crystal	symmetry	method	theoretical min. direct gap [eV]
Li₂BaCdAs₂	P2₁/c, #14	hybrid DFT (HSE06)	1.33